Within RPBE//rev-vdW-DF2, CH3 on Si-terminated tetragonal MoSi2(112) in the presence of preadsorbed iodine (5.6 × 10¹⁴ atoms/cm²) (slab cell with a surface area of 1.24 nm²) (remark: the same calculation in rev-vdW-DF2 missed its lab check on clean surfaces; the surface itself rearranges; the search may have missed a lower arrangement of the layer) is found to have an adsorption energy (negative if bound) of -1.18 eV and a change in adsorption energy from the clean surface (positive if weaker) of 1.31 eV.
Al(iPr-amd)Cl2 adsorbed on Al/Cu-terminated η2-CuAl(001) (axes b < c < a) (iPr-amd: N,N'-diisopropylacetamidinate) was studied in optB88-vdW//rev-vdW-DF2 (remark: the same calculation in rev-vdW-DF2 missed its lab check), where its adsorption energy (negative if bound) equals -1.84 eV and its formation energy (against Al(s), CH4(g), NH3(g), HCl(g) and H2(g)) equals 0.80 eV.
AlI3 adsorbed on Al/Ni-terminated NiAl(110) precovered with 3.2 PF3 per nm² (0.94 nm² cell) was studied in optB88-vdW//rev-vdW-DF2 (remark: the same calculation in rev-vdW-DF2 missed its lab check on clean surfaces; it may split as it lands), where its adsorption energy (negative if bound) equals -1.33 eV and its change in adsorption energy from the clean surface (positive if weaker) equals 0.74 eV.
Within r2SCAN+rVV10//rev-vdW-DF2, Sc(Me-amd)Cp2 adsorbed on Al/Sc-terminated Al3Sc(111) precovered with 2.0 Me-amd per nm² (2.03 nm² cell, Me-amd: N,N'-dimethylacetamidinate) (remark: the same calculation in rev-vdW-DF2 missed its lab check on clean surfaces) is found to have an adsorption energy (negative if bound) of -0.91 eV.